With r²SCAN+rVV10, we obtain for SiH2(NHtBu)2 adsorbed on bare C54-TiSi2(001) (molecularly adsorbed at 0.64 per nm²) (remark: the thin slab distorts; the surface is metastable, as it has a lower form; at best metastable, as a reacted form is lower in r2SCAN+rVV10) a largest change in C–N bond distance upon adsorption of 0.033 angstrom.
Calculations on one impact of a neutral 25 eV He atom on clean W(100) (incident along the normal, on a line that passes 0.81 Å from W at the top and 1.67 Å from W 1.5 Å below the top, slab at 0 K) with r²SCAN+rVV10 on r²SCAN geometries (remark: not checked against measurements; one trajectory, not a mean; too near zero to tell its sign) yield a ΔE from the pre-impact slab and free projectile to the relaxed slab and everything that left it, at rest of 0.00 eV.
Calculations on gaseous TaF2⁻ (triplet, anion of: tantalum difluoride) with B2GP-PLYP-D3(BJ)//ωB97X-D3(BJ) (remark: the singlet is spin-contaminated, so the true gap is probably about twice this; a ground state's spin is unsure) yield an electronic energy difference (singlet minus triplet) of 0.21 eV.
Calculations on B on Ga's site next to O on N's site in wurtzite GaN [P63mc] (charge +1, atom: O with 3 Ga at 1.92 to 1.93 Å, part of the defect) with HSE06 ΔSCF on r²SCAN geometries (remark: such values missed their lab check) yield an O 1s BE shift referenced to the oxygen-on-nitrogen defect with charge +1 of -0.90 eV.
Calculations on a vacuum-separated HfO2 (110) slab containing 8 cation layers and constructed from the monoclinic structure (space group P21/c) (each surface carrying 4 added H2O per 38 Å²) with one-shot HSE06 on r²SCAN+rVV10 orbitals and geometries (remark: not checked against measurements; some molecules are loosely bound and turn easily; sensitive to the arrangement of H) yield an ionisation energy change ΔIE from the bare film (bulk band-edge reference, two-face average) of 0.49 eV.
With r²SCAN, we obtain for an O atom (bonded to 2 In, 1 Ga and 1 Zn at 1.90 to 2.42 Å) in low-density non-crystalline InGaZnO4 (mass density 4.75 g/cm³) (defect-free quenched configuration #5) (remark: such values missed their lab check; a learned potential made the glass) a C_Q (e²qQ/h) of ¹⁷O of -3.11 MHz and an EFG asymmetry parameter η of 0.81.
With r²SCAN+rVV10, we obtain for monoclinic ZrO2, space group P21/c, doped with gadolinium (6.25% of cation sites) and containing 1.56% compensating oxygen vacancies (zero stress, one Zr30Gd2O63 special quasirandom structure (SQS)) an average dynamical charge of Gd, Born (transverse) of 3.97 e, an average dynamical charge of Zr, Born (transverse) of 5.27 e and an average dynamical charge of O, Born (transverse) of -2.64 e.
Calculations on Al0.67Sc0.33N:In (4.17 cat%), layered hexagonal structure with the layers fixed flat (zero stress, one Al30Sc16In2N48 special quasirandom structure (SQS)) with GGA-PBEsol (remark: not checked against measurements) yield a lattice constant a of 3.451 angstrom and a c of 4.304 angstrom.
With PBE0-D3(BJ)/SMD//B3LYP-D4 with no outer waters and a literature proton hydration energy, we obtain for [Co(C3H4N2)(H2O)5]²⁺(aq) ⇌ [Co(C3H4N2)(OH)(H2O)4]⁺(aq) + H⁺(aq) (ligand, in any protonation state: imidazole) (remark: the same calculation in ωB97M-V/SMD missed its lab check; the method's mean absolute error on like measurements is 4.1 log units) a negative base-10 logarithm of the acid dissociation constant at 25 °C of 12.2.
With GGA-PBEsol, we obtain for the band of the rock of CH3 bonded to N (the 2nd highest in wavenumber of 3 such; 3 modes per cell) at the reacting site before the step O-H* + O-Hf(C5H5)(NMe2)2* → (O)2Hf(C5H5)(NMe2)* + HNMe2 (earlier: HfCp(NMe2)3 binds at O-H and loses NMe2 as HNMe2) on a-SiO2 with 4.1 surface OH sites per nm² (lateral cell size 1.5 nm²) (remark: not checked against measurements; one small patch, and a learned potential made the glass; rough, from few k-points) a sum of the two in-plane components of the infrared intensity per cell of 130 km/mol.
Calculations on polar orthorhombic (Pca21) ZrO2 with Mg on 6.25% of the cation sites and compensating vacancies on 3.12% of the O sites ((001) film at +2% biaxial strain, one quasi-random Zr30Mg2O62 cell) with r²SCAN+rVV10 (remark: not checked against measurements; linear only in small fields) yield a direction-averaged clamped-strain static permittivity of 30.2, a through-thickness static dielectric constant at fixed strain of 38.8, a static dielectric constant along the long a axis at fixed strain of 21.5, an εb at fixed strain (static) of 30.4 and a static dielectric constant along the polar c axis at fixed strain of 38.8.
With r²SCAN+rVV10, we obtain for antipolar o-ZrO2 (Pbca) with 3.12% of cation sites occupied by In and 3.12% by Nb (zero stress, one Zr30InNbO64 special quasirandom structure (SQS)) (remark: not checked against measurements) a shortest axis of the pseudocubic unit cell of 5.029 angstrom, a bpc (apc ≤ bpc ≤ cpc) of 5.082 angstrom and a longest pseudocubic axis of 5.256 angstrom.
With r²SCAN+rVV10, we obtain for a surface Ru atom (bonded to 6 Al and 4 Ru, and to Si of the adsorbate; 0.1 Å above the adsorbate-free surface's top heavy atom; one of 2 alike) beside reacted SiCl2 (split into ClSi (on Al and Ru) and Cl (on Al and Ru)) on bare RuAl(110) (coverage 1.00 per nm²) (remark: other products may be lower) a distance from Ru to its nearest bonded Al neighbour of 2.56 angstrom, a d_max(Ru–Al) of 2.63 angstrom, a shortest Ru–Ru bond length of 2.88 angstrom, a maximum Ru–Ru bond length of 3.10 angstrom and an interatomic distance of the Ru-Si bond (substrate to adsorbate) of 2.26 angstrom.
Calculations on the aqueous conversion of [Ni(C4H3O6)(H2O)3]⁻ (octahedral, triplet, ligand bound by 1 alcohol O and 2 carboxyl O, protonated at alcohol O) to [Ni(C4H3O6)(H2O)3]⁻ (octahedral, triplet, ligand bound by 1 alcohol O, 1 alcohol OH and 1 carboxyl O, protonated at coordinated alcohol O) (ligand, in any protonation state: L-tartrate) with PBE0-D3(BJ)/SMD//B3LYP-D4 with no outer waters (remark: not checked against measurements) yield a standard Gibbs energy change (ΔG°, 25 °C) of 3.3 kJ mol⁻¹.
Calculations on the opposite-side Se divacancy in free-standing 1T-phase monolayer SnSe2 with rev-vdW-DF2 (remark: depends on the cell's size; not checked against measurements) yield an energy of formation when neutral, from solid selenium of 1.28 eV, a formation energy in charge state 0 with the chemical potentials at the Sn-rich limit of 0.47 eV and a formation energy in charge state 0 with the chemical potentials at the Se-rich limit of 1.28 eV.
Calculations on the reaction GaCl* + F* + HCl(g) → GaCl2* + HF(g) at the added Ga atom (originally bonded to 6 F) on GaF3(01-12) surface with one added formula unit of GaF3 (lateral cell area of 2.01 nm²) with rev-vdW-DF2//r²SCAN+rVV10 (remark: not checked against measurements) yield a ΔE_uptake of the ligand of -0.21 eV.
Calculations on vacancy-assisted Zn migration in TaSi2 [P6222, #180] (substituting for Si, as a complex with a vacant Si site) with optB86b-vdW on r²SCAN geometries (remark: not checked against measurements) yield a binding energy of the solute–vacancy pair (positive values mean binding) of -0.07 eV.
With scalar-relativistic PBE0, we obtain for a single gas-phase pair of neutral Si and Tl atoms (lowest state found, E(AB) − E(A) − E(B)) (remark: not checked against measurements) an interaction energy at a separation of 0.25 Å of 10547.5 eV, an interaction energy at a separation of 0.3 Å of 6771.2 eV, an interaction energy at a separation of 0.35 Å of 4569.4 eV, an interaction energy at a separation of 0.4 Å of 3190.3 eV, an interaction energy at a separation of 0.45 Å of 2274.1 eV and an interaction energy at a separation of 0.5 Å of 1653.0 eV.
With r²SCAN, we obtain for (111) cleavage with H occupying interstitial sites on the fracture plane in Cu [Fm-3m, #225] (1 H per 3 primitive in-plane unit cells (planar density 6.03 × 10¹⁴ cm⁻²), electrically neutral cell, fracture plane between layers initially 2.06 Å apart) (remark: not checked against measurements) an ideal work of separation to form two relaxed surfaces of 2.41 J/m².
With r²SCAN+rVV10, we obtain for tricarbonyl(trimethylenemethane)ruthenium adsorbed on a full inhibitor layer of N,N-dimethylaniline (bound by PhNMe2 → C8H10N* + ½ H2; 2.2 per nm²) on bare TiN(100) surface (lateral cell area: 1.78 nm²) (remark: its electronic state is in doubt) a shortest H(molecule)–H(inhibitor) distance of 2.21 angstrom, a z(Ru, precursor) − z(top heavy atom, undisturbed layer) of 2.5 angstrom and a net molecular charge in the adsorbed state (Bader partitioning) of -0.02 e.
Calculations on the reaction Cl* + SiMe3(NMe2) → NMe2* + SiMe3Cl (SiMe3(NMe2) = (dimethylamino)trimethylsilane) on Si(100)-2×1:Cl, with a single Cl on every dimer atom (cell footprint 1.18 nm², gas pressure set to 10 Pa) with transition-state theory on optB88-vdW//r²SCAN+rVV10 (remark: r2SCAN+rVV10 missed its lab check on sticking probabilities; a higher saddle may lie on the way) yield a log10 of the net turnover frequency in s⁻¹ at 150 °C, neglecting competing reactions of -20.3, a log10 of the net turnover frequency in s⁻¹ at 250 °C, neglecting competing reactions of -17.2, a log10 of the net turnover frequency in s⁻¹ at 350 °C, neglecting competing reactions of -15.1 and a log10 of the net turnover frequency in s⁻¹ at 450 °C, neglecting competing reactions of -13.5.
Calculations on the rupture of the Si–N linkage of SiF3-NHSiH3, a molecular model of silicon nitride, by HF together with acetic acid in aqueous medium (associative mechanism, 3 additional explicit waters, preformed etchant complex at 1 mol/L) with PBE0-D3(BJ)/SMD//B3LYP-D4 (remark: this method missed its lab check; ωB97M-V's Si-N barriers are far below those from measured etch rates) yield a ΔG‡(25 °C, largest rise from reactants or any earlier minimum) of 39.5 kJ mol⁻¹ and a log10 k (Eyring, per bond, k in s⁻¹, 25 °C, 1 M preassociated etchant) of 5.9.
Calculations on a single gas-phase pair of neutral B and K atoms (energies in the center-of-mass system, collision at zero impact parameter, lowest state found) with scalar-relativistic CCSD(T) (remark: not checked against measurements) yield a distance of closest approach at 1 eV of 1.904 angstrom, a distance of closest approach at 3 eV of 1.654 angstrom, a distance of closest approach at 10 eV of 1.277 angstrom, a distance of closest approach at 30 eV of 0.996 angstrom, a distance of closest approach at 100 eV of 0.734 angstrom and a distance of closest approach at 300 eV of 0.4908 angstrom.
With r²SCAN+rVV10, we obtain for the coincidence interface of IrAl(110) with O-terminated α-quartz SiO2(0001) (near-coincidence 10:6 cell, rotated through 0°, SiO2 layer under 1.4% and -0.6% in-plane strain) (remark: the same calculation in r2SCAN missed its lab check; an idealized interface; a lower structure may exist; the partner has distorted; the bare oxygen-rich face may have a lower form) a work of adhesion of 5.55 J/m² and a work of separation with each face keeping its interfacial atoms of 6.69 J/m².